DFT results

NiAs-type BaO (P63/mmc), (10-10) surface, 13.0 Å film; hybrid DFT (HSE06); valence band maximum below the vacuum level 2.41 eV [lab value: BaO (Fm-3m): ionisation energy 5 eV (photoemission threshold)]
SrGeF6 (strontium hexafluorogermanate) (Fm-3m), (001) slab, film 12.6 angstroms in thickness; N12; valence band maximum below the vacuum level 8.89 eV
TlThTe2Br (P21/m), (001) slab, film 9.1 angstroms in thickness; DFT (PBEsol); valence band maximum below the vacuum level 5.85 eV
CuAgF6 (R-3), (11-20) slab, film 7.9 angstroms in thickness; hybrid DFT (HSE06); valence band maximum below the vacuum level 10.22 eV
Bi4SeTe5 (C2/m), (010) surface, 4.3 Å film; hybrid DFT (HSE06); valence band maximum below the vacuum level 5.19 eV
Cs2PbCl2Br2 (I4/mmm), (100) surface, 8.4 Å film; HISS+SOC; valence band maximum below the vacuum level 6.15 eV
Zn2TlRbSb2 (P-3m1), (11-20) slab, film 9.0 angstroms in thickness; MS-B86bl; valence band maximum below the vacuum level 3.71 eV
ZrHf2S3Se3 (P31m), sheet, N = 2 layers; HSEsol+SOC (remark: doubtful); valence band maximum below the vacuum level 6.26 eV
HgCdSeTe (R3m), (11-20) slab, film 6.7 angstroms in thickness; HSEsol; valence band maximum below the vacuum level 5.79 eV
Be2SrN2 (I4/mcm), (100) slab, film 11.2 angstroms in thickness; DFT (r2SCAN); valence band maximum below the vacuum level 4.86 eV
Pt3Se4Te2, sheet; DFT (r2SCAN) (remark: doubtful); valence band maximum below the vacuum level 5.20 eV
InSc2N3 (C2/c), (010) slab, film 9.6 angstroms in thickness; DFT (r2SCAN); valence band maximum below the vacuum level 4.36 eV
InS (indium(II) sulfide), sheet; optB86b-vdW; valence band maximum below the vacuum level 6.44 eV
α-RuP4 (P21/c), (010) surface, 11.6 Å film; hybrid DFT (HSE06); valence band maximum below the vacuum level 5.59 eV
Bi2SbGaTe6 (Pm), sheet, 1-layer-thick film; MS-B86bl; valence band maximum below the vacuum level 4.94 eV
Lu2Te3 (Fddd), (010) surface, 11.9 Å film; DFT (r2SCAN); valence band maximum below the vacuum level 5.25 eV